{"formula": "gaseous W(CO)3(PH3)", "case": "name: tricarbonyl(phosphine)tungsten", "xc": "ωB97M-V//ωB97X-D3(BJ)", "W 6s character of the excess-electron orbital in the relaxed anion [%]": 21, "W 5d character of the excess-electron orbital in the relaxed anion [%]": 20, "C 2p character of the excess-electron orbital in the relaxed anion [%]": 18, "P 3p character of the excess-electron orbital in the relaxed anion [%]": 7, "C 2s character of the excess-electron orbital in the relaxed anion [%]": 6, "O 2p character of the excess-electron orbital in the relaxed anion [%]": 6}